Relaxed structures from a DFT study of O on C's site at the C core of the 90° Shockley partial in SiC (F-43m)

They can include metastable forms and reference structures, such as a clean host or a free molecule. Learned potentials proposed many of the starting structures, and made any amorphous part.

The defect in the dipole's cell (C287OSi288, charge -2), relaxed in r2SCAN:
576
Lattice="15.0888 -15.1411 0.0158 16.9147 15.1411 -0.0209 0 0 12.3218" pbc="T T T"
C 8.438 -7.892 0.009
C 19.133 -7.866 0.007
Si 15.603 -7.251 0.008
Si 20.9 -7.248 0.007
C 15.643 -5.365 0.01
C 20.923 -5.379 0.019
Si 22.691 -4.785 0.037
Si 6.604 -4.698 0.006
Si 12.091 -4.717 0.003
Si 17.428 -4.726 0.011
C 6.527 -2.804 0.002
C 12.197 -2.828 0.004
C 17.536 -2.842 0.014
Si 2.875 -2.195 0.003
Si 14.036 -2.2 0.008
Si 19.329 -2.206 0.013
C 2.613 -0.307 0.025
C 14.296 -0.316 0.011
C 19.569 -0.324 0.007
Si 16.096 0.323 0.005
Si 6.052 0.362 0.014
C 16.28 2.213 0.008
C 21.647 2.172 0.016
C 11.073 2.342 -0.004
Si 18.078 2.843 0.01
Si 12.829 2.893 0.005
C 18.155 4.738 0.007
C 23.543 4.661 0.016
C 12.868 4.762 0.007
Si 25.341 5.318 -0.006
Si 14.633 5.373 0.005
Si 19.948 5.358 0.01
C 9.337 7.246 -0.002
C 14.638 7.254 0.002
C 19.967 7.258 0
Si 11.101 7.856 0.012
Si 16.403 7.886 -0.003
Si 21.758 7.885 0.001
C 11.076 9.725 0.03
C 16.365 9.775 -0.013
C 21.733 9.789 -0.01
Si 12.826 10.356 -0.008
Si 18.129 10.409 -0.015
C 22.75 -2.916 0.061
Si 10.919 0.492 0.143
Si 23.5 2.724 0.052
Si 24.497 -2.33 0.172
C 24.998 -0.522 0.598
Si 8.819 0.501 1.167
C 26.554 -0.499 1.289
C 9.41 -2.736 1.45
C 13.043 -12.937 1.529
Si 14.806 -12.294 1.54
C 14.732 -10.407 1.543
C 20.028 -10.365 1.531
Si 11.122 -9.806 1.544
Si 16.5 -9.768 1.546
C 11.125 -7.891 1.543
C 16.486 -7.885 1.547
C 21.772 -7.881 1.543
Si 12.925 -7.254 1.547
Si 18.255 -7.245 1.548
C 12.964 -5.356 1.549
C 7.55 -5.301 1.543
Si 9.369 -4.665 1.508
C 3.826 -2.812 1.548
Si 26.957 -2.33 1.532
Si 11.342 -2.154 1.529
C 22.125 -0.38 1.545
Si 18.722 0.318 1.541
Si 30.163 0.311 1.486
C 3.258 2.23 1.528
C 13.65 2.218 1.548
C 8.449 2.318 1.467
Si 26.25 2.724 1.534
Si 4.98 2.906 1.515
Si 10.203 2.944 1.528
C 15.498 4.737 1.546
C 26.236 4.662 1.53
C 10.219 4.795 1.54
Si 6.694 5.404 1.51
Si 11.991 5.378 1.544
Si 17.277 5.368 1.546
C 11.988 7.244 1.549
C 22.667 7.248 1.542
C 17.292 7.262 1.539
Si 13.75 7.87 1.541
Si 19.073 7.892 1.538
C 13.715 9.747 1.534
C 19.042 9.79 1.529
Si 15.464 10.394 1.525
Si 20.824 10.43 1.529
C 15.37 12.28 1.506
Si 17.108 12.931 1.51
C 16.882 14.822 1.503
Si 23.543 -7.295 1.555
Si 7.544 -7.236 1.552
C 23.541 -5.451 1.566
C 18.286 -5.367 1.552
Si 25.289 -4.846 1.617
Si 14.769 -4.728 1.55
Si 20.058 -4.746 1.557
C 20.139 -2.867 1.559
C 14.877 -2.839 1.557
Si 21.907 -2.268 1.576
Si 16.69 -2.201 1.554
Si 5.613 -2.145 1.564
C 5.335 -0.256 1.61
C 11.762 -0.3 1.596
C 16.915 -0.315 1.554
Si 3.48 0.344 1.557
Si 13.509 0.325 1.57
C 24.365 2.098 1.64
C 18.947 2.209 1.554
Si 15.429 2.846 1.551
Si 20.773 2.819 1.559
C 20.84 4.721 1.553
Si 22.65 5.322 1.56
C 25.266 -3.009 1.697
Si 23.878 0.224 1.858
C 9.097 -0.278 2.896
Si 27.405 0.264 2.919
Si 8.606 -2.108 3.022
C 29.283 -0.338 2.986
C 27.238 2.161 3.041
Si 29.026 2.82 3.044
Si 7.578 2.947 3.015
C 7.578 4.802 3.045
Si 14.468 12.915 3.036
C 15.71 -12.926 3.079
Si 17.461 -12.284 3.087
C 12.046 -10.424 3.08
C 17.391 -10.402 3.085
Si 13.829 -9.78 3.083
Si 19.145 -9.756 3.082
C 8.44 -7.886 3.09
C 13.819 -7.889 3.085
C 19.127 -7.886 3.086
Si 15.602 -7.253 3.087
Si 20.89 -7.27 3.085
Si 10.236 -7.231 3.08
C 15.642 -5.367 3.09
C 20.899 -5.414 3.094
C 10.257 -5.306 3.07
Si 22.664 -4.845 3.097
Si 12.081 -4.706 3.088
Si 17.426 -4.729 3.092
Si 6.656 -4.64 3.089
C 22.672 -3.021 3.101
C 27.853 -2.908 3.075
C 12.165 -2.809 3.101
C 17.531 -2.846 3.095
C 6.646 -2.671 3.089
Si 2.869 -2.197 3.08
Si 14.027 -2.192 3.101
Si 19.315 -2.216 3.096
C 2.622 -0.306 3.079
C 14.296 -0.312 3.127
C 19.533 -0.329 3.091
Si 0.82 0.324 3.057
Si 10.874 0.346 3.097
Si 16.098 0.322 3.11
Si 21.322 0.274 3.065
C 11.017 2.238 3.065
C 16.283 2.214 3.094
C 21.65 2.164 3.115
C 5.82 2.352 3.067
Si 12.795 2.85 3.082
Si 18.081 2.845 3.093
C 12.849 4.734 3.084
C 18.158 4.741 3.088
C 23.544 4.681 3.121
Si 25.346 5.328 3.077
Si 9.343 5.396 3.077
Si 14.623 5.359 3.085
Si 19.954 5.364 3.09
C 9.338 7.249 3.086
C 14.631 7.243 3.08
C 19.976 7.27 3.08
Si 11.109 7.839 3.097
Si 16.399 7.881 3.077
Si 21.772 7.902 3.08
C 11.095 9.689 3.116
C 16.362 9.771 3.067
C 21.764 9.828 3.07
Si 12.829 10.353 3.078
Si 18.126 10.407 3.066
C 18.027 12.297 3.053
Si 24.353 -2.353 3.244
Si 6.016 0.501 3.213
Si 23.521 2.758 3.173
C 23.847 -0.523 3.708
Si 8.109 0.509 4.25
C 22.316 -0.497 4.437
C 26.761 -0.384 4.495
Si 30.155 0.309 4.55
C 13.035 -12.94 4.606
Si 14.804 -12.298 4.618
C 14.731 -10.41 4.624
C 20.026 -10.361 4.632
Si 11.146 -9.78 4.622
Si 16.5 -9.77 4.626
C 11.138 -7.876 4.62
C 16.485 -7.886 4.628
C 21.775 -7.878 4.626
Si 23.544 -7.283 4.641
Si 7.544 -7.233 4.632
Si 12.932 -7.247 4.624
Si 18.254 -7.248 4.627
C 12.971 -5.354 4.624
C 18.285 -5.372 4.632
C 23.544 -5.429 4.648
C 7.55 -5.303 4.629
Si 20.056 -4.758 4.632
Si 9.367 -4.666 4.621
Si 14.775 -4.727 4.632
C 20.136 -2.886 4.636
C 3.808 -2.83 4.617
C 14.888 -2.843 4.635
C 9.404 -2.737 4.621
Si 21.904 -2.322 4.622
Si 26.969 -2.277 4.599
Si 16.699 -2.201 4.637
Si 5.578 -2.146 4.625
C 16.944 -0.316 4.645
Si 3.417 0.336 4.641
Si 18.743 0.32 4.638
C 3.25 2.23 4.618
C 13.638 2.222 4.63
C 18.949 2.211 4.636
C 8.437 2.321 4.551
Si 15.426 2.845 4.631
Si 20.77 2.824 4.637
Si 26.336 2.809 4.616
Si 4.976 2.912 4.619
Si 10.196 2.898 4.603
C 15.495 4.737 4.627
C 20.84 4.726 4.634
C 26.277 4.71 4.611
C 10.215 4.766 4.614
Si 22.645 5.339 4.643
Si 6.696 5.403 4.597
Si 11.987 5.363 4.627
Si 17.276 5.366 4.626
C 11.99 7.228 4.633
C 17.29 7.259 4.62
C 22.665 7.258 4.626
Si 13.751 7.861 4.621
Si 19.071 7.888 4.619
C 13.721 9.737 4.613
C 19.037 9.784 4.608
Si 15.466 10.394 4.604
Si 20.817 10.421 4.608
C 15.375 12.285 4.583
Si 17.113 12.932 4.589
C 16.89 14.824 4.571
Si 25.304 -4.839 4.665
C 25.29 -2.99 4.701
Si 11.301 -2.155 4.658
C 5.162 -0.282 4.679
C 11.578 -0.27 4.702
Si 13.443 0.337 4.66
C 24.558 2.137 4.719
Si 25.016 0.254 4.879
C 7.825 -0.282 5.962
Si 27.579 0.262 6.039
C 27.86 -2.925 6.135
Si 8.325 -2.138 6.094
C 19.659 -0.332 6.136
C 29.369 -0.341 6.105
Si 21.526 0.268 6.094
C 27.268 2.154 6.142
C 5.871 2.259 6.144
Si 29.042 2.831 6.14
Si 7.588 2.935 6.104
C 7.576 4.793 6.132
C 16.364 9.777 6.149
Si 12.834 10.347 6.149
Si 18.129 10.41 6.147
C 18.03 12.301 6.137
Si 14.48 12.906 6.122
C 15.704 -12.926 6.163
Si 17.454 -12.282 6.168
C 12.052 -10.417 6.163
C 17.391 -10.395 6.167
Si 13.833 -9.775 6.166
Si 19.144 -9.737 6.164
C 8.442 -7.884 6.172
C 13.821 -7.884 6.167
C 19.135 -7.865 6.167
Si 10.24 -7.242 6.161
Si 15.606 -7.249 6.169
Si 20.903 -7.246 6.166
C 15.646 -5.363 6.172
C 20.927 -5.374 6.174
C 10.272 -5.331 6.15
Si 22.698 -4.779 6.186
Si 6.604 -4.696 6.168
Si 12.094 -4.714 6.166
Si 17.432 -4.726 6.174
C 22.761 -2.894 6.189
C 6.526 -2.803 6.164
C 12.2 -2.826 6.167
C 17.546 -2.84 6.177
Si 2.875 -2.195 6.166
Si 14.04 -2.198 6.174
Si 19.343 -2.212 6.173
C 2.612 -0.307 6.188
C 14.304 -0.314 6.179
Si 0.806 0.323 6.157
Si 16.107 0.324 6.176
Si 6.051 0.362 6.176
C 16.283 2.214 6.173
C 21.692 2.163 6.153
C 11.072 2.343 6.159
Si 18.082 2.843 6.173
Si 23.54 2.752 6.205
Si 12.827 2.894 6.168
C 18.156 4.738 6.17
C 23.552 4.677 6.183
C 12.867 4.763 6.17
Si 25.351 5.331 6.156
Si 9.343 5.388 6.152
Si 14.632 5.375 6.167
Si 19.95 5.356 6.171
C 9.338 7.245 6.163
C 14.637 7.255 6.165
C 19.968 7.257 6.162
Si 11.108 7.841 6.173
Si 16.402 7.888 6.159
Si 21.757 7.888 6.163
C 11.091 9.699 6.186
C 21.732 9.791 6.152
Si 24.536 -2.341 6.272
Si 10.918 0.493 6.306
C 25.099 -0.528 6.63
Si 8.818 0.502 7.329
C 26.609 -0.505 7.416
C 9.411 -2.736 7.611
C 8.448 2.319 7.629
C 13.046 -12.937 7.696
Si 14.808 -12.293 7.704
C 14.734 -10.406 7.706
C 20.029 -10.361 7.693
Si 11.128 -9.805 7.704
Si 16.502 -9.765 7.708
C 11.128 -7.89 7.704
C 16.491 -7.881 7.709
C 21.774 -7.872 7.705
Si 12.928 -7.252 7.709
Si 23.542 -7.282 7.717
Si 7.545 -7.235 7.714
Si 18.261 -7.239 7.709
C 12.968 -5.355 7.711
C 18.298 -5.36 7.713
C 23.542 -5.428 7.728
C 7.551 -5.3 7.705
Si 9.37 -4.664 7.67
Si 14.775 -4.726 7.712
Si 20.071 -4.734 7.716
C 20.171 -2.853 7.718
C 3.825 -2.811 7.711
C 14.889 -2.837 7.719
Si 26.989 -2.335 7.673
Si 11.343 -2.153 7.691
Si 16.709 -2.198 7.719
Si 21.944 -2.245 7.726
Si 5.612 -2.144 7.726
C 22.238 -0.361 7.711
C 16.964 -0.314 7.711
Si 3.479 0.346 7.72
Si 13.509 0.327 7.731
Si 18.8 0.314 7.703
Si 30.163 0.311 7.661
C 3.258 2.232 7.691
C 13.651 2.221 7.71
C 18.968 2.204 7.708
Si 26.275 2.724 7.692
Si 15.43 2.849 7.712
Si 20.793 2.804 7.713
Si 4.981 2.909 7.677
Si 10.202 2.945 7.69
C 15.498 4.739 7.708
C 20.848 4.712 7.708
C 26.242 4.66 7.688
C 10.219 4.796 7.703
Si 22.652 5.327 7.722
Si 6.695 5.41 7.672
Si 11.991 5.378 7.709
Si 17.277 5.368 7.707
C 11.989 7.243 7.717
C 17.292 7.263 7.701
C 22.668 7.251 7.704
Si 13.749 7.871 7.705
Si 19.073 7.892 7.699
C 13.714 9.75 7.7
C 19.042 9.79 7.691
Si 15.464 10.395 7.689
Si 20.823 10.43 7.691
C 15.37 12.281 7.672
Si 17.109 12.932 7.676
C 16.881 14.822 7.672
Si 25.304 -4.86 7.755
C 25.299 -3.027 7.8
C 5.335 -0.255 7.772
C 11.762 -0.298 7.757
Si 24.011 0.214 7.847
C 24.392 2.079 7.798
C 9.096 -0.278 9.057
Si 27.364 0.248 9.116
C 15.711 -12.924 9.243
Si 17.462 -12.281 9.25
C 12.042 -10.43 9.242
C 17.394 -10.396 9.247
Si 13.827 -9.782 9.245
Si 19.149 -9.748 9.244
C 13.82 -7.89 9.246
C 19.136 -7.873 9.248
Si 15.605 -7.251 9.248
Si 10.235 -7.234 9.241
Si 20.899 -7.25 9.248
C 10.258 -5.308 9.231
Si 12.082 -4.707 9.249
C 27.844 -2.901 9.244
C 6.645 -2.671 9.25
Si 2.867 -2.197 9.244
Si 8.605 -2.108 9.183
C 2.62 -0.305 9.243
C 29.26 -0.339 9.161
Si 0.817 0.325 9.224
C 27.231 2.148 9.206
C 11.017 2.239 9.225
C 16.289 2.214 9.249
C 5.821 2.355 9.228
Si 18.089 2.842 9.249
Si 29.021 2.813 9.21
Si 12.795 2.852 9.243
Si 7.579 2.95 9.177
C 12.849 4.736 9.248
C 18.161 4.738 9.245
C 7.578 4.806 9.206
Si 25.346 5.318 9.238
Si 9.342 5.402 9.238
Si 14.623 5.361 9.247
Si 19.957 5.359 9.247
C 14.63 7.246 9.244
C 9.337 7.259 9.247
C 19.977 7.267 9.239
Si 16.398 7.882 9.239
Si 21.772 7.901 9.241
C 16.36 9.772 9.23
C 21.764 9.828 9.231
Si 12.826 10.36 9.244
Si 18.125 10.407 9.228
C 18.025 12.298 9.217
Si 14.462 12.917 9.204
C 8.441 -7.892 9.251
C 15.649 -5.364 9.251
C 20.918 -5.382 9.257
Si 22.679 -4.793 9.266
Si 17.437 -4.722 9.254
Si 6.655 -4.64 9.25
C 22.724 -2.928 9.272
C 12.167 -2.809 9.261
C 17.556 -2.84 9.257
Si 24.448 -2.381 9.304
Si 14.032 -2.192 9.259
Si 19.354 -2.206 9.267
O 24.491 -0.631 9.29
C 14.306 -0.311 9.281
C 19.617 -0.325 9.264
Si 10.873 0.346 9.257
Si 16.113 0.322 9.26
Si 21.458 0.278 9.312
C 21.663 2.173 9.278
Si 23.509 2.75 9.322
C 23.547 4.672 9.274
Si 11.107 7.849 9.262
C 11.088 9.706 9.281
Si 6.016 0.503 9.374
Si 8.11 0.51 10.411
C 26.653 -0.381 10.7
Si 30.135 0.308 10.72
C 8.438 2.323 10.711
C 16.879 14.825 10.736
C 13.029 -12.941 10.772
Si 14.8 -12.299 10.781
C 14.729 -10.41 10.786
C 20.028 -10.358 10.793
Si 11.133 -9.796 10.784
Si 16.5 -9.768 10.787
C 11.131 -7.887 10.78
C 16.488 -7.883 10.789
C 21.776 -7.871 10.787
Si 12.928 -7.253 10.784
Si 23.543 -7.272 10.8
Si 7.544 -7.238 10.792
Si 18.259 -7.24 10.789
C 12.969 -5.358 10.784
C 18.296 -5.362 10.795
C 23.54 -5.413 10.811
C 7.55 -5.305 10.789
Si 25.289 -4.808 10.831
Si 9.366 -4.668 10.781
Si 14.775 -4.729 10.79
Si 20.071 -4.734 10.8
C 20.176 -2.86 10.809
C 3.808 -2.831 10.778
C 14.89 -2.844 10.792
C 9.404 -2.739 10.781
Si 26.956 -2.252 10.777
Si 11.301 -2.156 10.816
Si 16.703 -2.2 10.792
Si 21.961 -2.234 10.836
Si 5.578 -2.146 10.785
C 22.307 -0.404 10.848
C 5.163 -0.281 10.839
C 16.945 -0.316 10.794
Si 3.419 0.337 10.802
Si 13.445 0.337 10.813
Si 18.748 0.318 10.792
C 24.491 2.065 10.845
C 3.252 2.232 10.779
C 13.64 2.221 10.788
C 18.948 2.21 10.793
Si 15.428 2.844 10.787
Si 20.766 2.825 10.804
Si 26.302 2.758 10.774
Si 4.977 2.914 10.78
Si 10.197 2.9 10.763
C 15.496 4.736 10.786
C 20.838 4.726 10.793
C 26.257 4.678 10.772
C 10.215 4.769 10.773
Si 22.644 5.332 10.801
Si 6.697 5.408 10.757
Si 11.986 5.368 10.789
Si 17.278 5.364 10.784
C 11.987 7.237 10.796
C 17.291 7.258 10.779
C 22.665 7.253 10.784
Si 13.749 7.865 10.784
Si 19.072 7.887 10.778
C 13.716 9.742 10.778
C 19.038 9.782 10.768
Si 15.462 10.396 10.768
Si 20.818 10.421 10.769
C 15.366 12.287 10.75
Si 17.107 12.933 10.753
C 25.257 -2.93 10.861
C 11.579 -0.27 10.859
Si 24.731 0.156 11.048
C 7.826 -0.282 12.122
Si 27.509 0.262 12.209
C 15.704 -12.926 12.323
Si 17.454 -12.282 12.329
C 12.044 -10.421 12.324
C 17.391 -10.396 12.328
Si 13.827 -9.779 12.326
Si 19.144 -9.737 12.325
C 13.818 -7.887 12.327
Si 10.236 -7.247 12.321
C 10.27 -5.334 12.31
C 27.839 -2.918 12.309
Si 8.326 -2.139 12.254
C 29.329 -0.339 12.268
Si 0.807 0.323 12.315
Si 21.408 0.275 12.308
C 27.244 2.153 12.308
C 5.872 2.259 12.304
Si 29.024 2.826 12.301
Si 7.589 2.935 12.264
C 7.577 4.793 12.291
Si 9.344 5.389 12.311
C 18.03 12.3 12.296
Si 14.462 12.91 12.288
